Computed values

When nickel hopping between interstitial positions in Ni₂O₄Si olivine (ion charge: 2, path: the easiest) is calculated with r2SCAN+U on a learned potential's paths, the diffusion energy barrier is 0.83 eV. We ran hybrid DFT (HSE06) on interstitial O in DyNbO4 (I41/a) (remark: 4f levels left out) and found that its trap level Et − Ev (2+/0) is 0.90 eV, its trap depth Ec − Et (2+/0) is 4.56 eV, its trap level Et − Ev (0/2-) is 2.63 eV and its trap depth Ec − Et (0/2-) is 2.83 eV. We ran hybrid DFT (HSE06) on Ca on Ga's site next to F on N's site in wurtzite GaN (P63mc) and found that its trap level Et − Ev (1+/1-) is 3.12 eV and its trap depth Ec − Et (1+/1-) is 0.08 eV. We ran DFT (r2SCAN) on the (110) face of orthorhombic lanthanum rhodium silicide (LaRh₃Si₂) (Imma) (top layer a half-occupied layer of Rh, then Si) and found that its perpendicular relaxation of the outermost rhodium atoms away from the slab's central plane is -0.33 Å. We ran DFT (r2SCAN) on a dilute Au dopant in tetragonal platinum silicide (Pt₂Si) (I4/mmm) (remark: it replaces Pt; with a chemical potential of -0.92 eV for the replaced atom) and found that its impurity solution energy relative to its pure element is 0.60 eV. When the (110) face of tetragonal La₄SnBi₂ intermetallic (I4̄2d) (top layer a half-occupied layer of Sn, then La) is calculated with r2SCAN+rVV10, the surface energy γ̄ (mean of top and bottom surfaces) is 1.01 J m-2 and the average tensile surface stress (τ11 + τ22)/2 is 0.3 N/m. When copper at the magnesium position (Cu_Mg) in zincblende MgSe is calculated with r2SCAN+rVV10 with HSE06 band edges, the trap level Et − Ev (1+/0) is 0.48 eV, the donor ionization energy (1+/0) is 3.18 eV, the acceptor ionization energy (0/1-) is 1.65 eV and the trap depth Ec − Et (0/1-) is 2.02 eV. We ran r2SCAN+U on the (011) surface of AgMgNiF6 (C2/c) (ending in F over 2 F) and found that its local magnetic moment of the topmost Ni atoms is 1.64 Bohr magnetons and its local magnetic moment of the topmost Ag atoms is 0.54 Bohr magnetons.